First-principles data

We ran ωB97X-D3(BJ) on gaseous Sn(OtBu) (name: (tert-butoxo)tin) and found that its Sn–O interatomic distance is 1.970 angstrom.
We ran B3LYP-D4/C-PCM on the intermediate in the aqueous cleavage of the Sn-O bond of Sn(OH)3-OZn(OH)(H2O)2 (a cluster model of an oxide of In, Ga, Zn or Sn, such as IGZO or ITO) by HCl (3 further explicit waters, etchant at 1 mol/L, its parts already together, a path on which the metal first binds the new group; at this point: with the bond whole and a new group other than water on the metal) and found that its r(Sn–O_leaving) is 2.131 angstrom, its new Sn–Cl bond length is 2.521 angstrom and its angle between the newly formed bond and the leaving-group bond is 88 deg.
We ran B3LYP-D4/C-PCM on the second transition state in the aqueous cleavage of the Sn-O bond of Sn(OH)3-OSi(OH)3 (a cluster model of a silicate of Sn) by HCl (3 further explicit waters, etchant at 1 mol/L, its parts already together, a path on which the metal first binds the new group; at this point: 2 H transfers) and found that its r(Sn–O_leaving) is 2.171 angstrom and its magnitude of the unstable-mode frequency is 567 cm⁻¹.
When the second intermediate in the aqueous cleavage of the Sn-O bond of Sn(OH)3-OGa(OH)2(H2O) (a cluster model of an oxide of In, Ga, Zn or Sn, such as IGZO or ITO) by H2O2 (keeping its O-O bond) (3 further explicit waters, etchant at 1 mol/L, a path on which the metal first binds the new group; at this point: with the bond whole and a new group other than water on the metal) is calculated with B3LYP-D4/C-PCM, the r(Sn–O_leaving) is 2.115 angstrom.
We ran B3LYP-D4/C-PCM on the second intermediate in the aqueous cleavage of the Sn-O bond of Sn(OH)2F-OSn(OH)3 (a cluster model of SnO2) by HF with H3O⁺ (3 further explicit waters, etchant at 1 mol/L, its parts already together, a path on which the metal first binds the new group; at this point: with the bond whole and a new group other than water on the metal) and found that its r(Sn–O_leaving) is 2.385 angstrom.
We ran B3LYP-D4/C-PCM on the first transition state in the aqueous cleavage of the Sn-O bond of Sn(OH)3-OSn(OH)2CH3 (a cluster model of a tin-oxo resist) by HF with H3O⁺ (3 further explicit waters, etchant at 1 mol/L, its parts already together, a path on which the metal first binds the new group; at this point: Sn-F forms) and found that its r(Sn–O_leaving) is 1.960 angstrom, its magnitude of the unstable-mode frequency is 83 cm⁻¹, its Sn-F distance (forming bond) is 3.017 angstrom and its bond angle between the attacking and departing groups is 75 deg.
We ran B3LYP-D4/C-PCM on the first transition state in the aqueous cleavage of the Sn-O bond of Sn(CH3)(OH)2-OSn(OH)2CH3 (a cluster model of a tin-oxo resist) by H2O2 (keeping its O-O bond) (3 further explicit waters, etchant at 1 mol/L, a path on which the metal first binds the new group; at this point: Sn-O forms and 2 H transfers) and found that its r(Sn–O_leaving) is 2.019 angstrom, its magnitude of the unstable-mode frequency is 559 cm⁻¹, its Sn-O distance (forming bond) is 2.259 angstrom and its bond angle between the attacking and departing groups is 80 deg.
When the reaction intermediate for Sn–O bond cleavage by F⁻ in Sn(OH)3-OSn(OH)3 (SnO2 cluster model) in aqueous solution (no further explicit waters, etchant at 1 mol/L, a path on which the metal first binds the new group; at this point: with the bond whole and a new group other than water on the metal) is calculated with B3LYP-D4/C-PCM, the r(Sn–O_leaving) is 2.052 angstrom, the new Sn–F bond length is 2.034 angstrom and the angle between the newly formed bond and the leaving-group bond is 178 deg.
When the first transition state in the aqueous cleavage of the Sn-O bond of Sn(OH)3-OSi(OH)3 (a cluster model of a silicate of Sn) by H2O2 (keeping its O-O bond) (3 further explicit waters, etchant at 1 mol/L, a path on which the metal first binds the new group; at this point: Sn-O forms) is calculated with B3LYP-D4/C-PCM, the r(Sn–O_leaving) is 2.027 angstrom, the magnitude of the unstable-mode frequency is 83 cm⁻¹, the Sn-O distance (forming bond) is 3.177 angstrom and the bond angle between the attacking and departing groups is 89 deg.
We ran ωB97X-D3(BJ) on gaseous Sn(OMe)3 (name: trimethoxotin) and found that its distance from the tin centre to a ligand oxygen atom is 1.969 angstrom, its θ_min(O–Sn–O) is 104 deg and its maximum bond angle θ(O-Sn-O) is 105 deg.
When the third transition state in the aqueous cleavage of the Sn-O bond of Sn(CH3)(OH)2-OSn(OH)2CH3 (a cluster model of a tin-oxo resist) by HF2⁻ (3 further explicit waters, etchant at 1 mol/L, a path on which the metal first binds the new group; at this point: 2 H transfers) is calculated with B3LYP-D4/C-PCM, the r(Sn–O_leaving) is 2.152 angstrom and the magnitude of the unstable-mode frequency is 530 cm⁻¹.
When the intermediate in the aqueous cleavage of the Sn-O bond of Sn(OH)3-OSn(OH)2CH3 (a cluster model of a tin-oxo resist) by H3PO4 (3 further explicit waters, etchant at 1 mol/L, a path on which the metal first binds the new group; at this point: with the bond whole and a new group other than water on the metal) is calculated with B3LYP-D4/C-PCM, the r(Sn–O_leaving) is 2.155 angstrom.
We ran B3LYP-D4/C-PCM on the third transition state in the aqueous cleavage of the Sn-O bond of Sn(OH)3-OGa(OH)2(H2O) (a cluster model of an oxide of In, Ga, Zn or Sn, such as IGZO or ITO) by H3PO4 (3 further explicit waters, etchant at 1 mol/L, a path on which the metal first binds the new group; at this point: Sn-O forms) and found that its r(Sn–O_leaving) is 2.123 angstrom, its magnitude of the unstable-mode frequency is 60 cm⁻¹, its Sn-O distance (forming bond) is 2.859 angstrom and its bond angle between the attacking and departing groups is 90 deg.
We ran ωB97X-D3(BJ) on gaseous SnOF2⁺ (doublet, cation of: difluorooxotin) and found that its Sn–O interatomic distance is 1.924 angstrom, its distance from the tin centre to a ligand fluorine atom is 1.843 angstrom, its F–Sn–F angle is 116 deg and its F-Sn-O bond angle is 122 deg.
When the second intermediate in the aqueous cleavage of the Sn-O bond of Sn(OH)3-OSn(OH)3 (a cluster model of SnO2) by F⁻ (4 further explicit waters, etchant at 1 mol/L, a path on which the metal first binds the new group; at this point: with the bond whole and a new group other than water on the metal) is calculated with B3LYP-D4/C-PCM, the r(Sn–O_leaving) is 2.127 angstrom, the new Sn–F bond length is 2.028 angstrom and the angle between the newly formed bond and the leaving-group bond is 169 deg.
When gaseous SnOI2 (name: diiodooxotin) is calculated with ωB97X-D3(BJ), the Sn–O interatomic distance is 1.811 angstrom, the distance from the tin centre to a ligand iodine atom is 2.604 angstrom, the I–Sn–I angle is 107 deg and the I-Sn-O bond angle is 126 deg.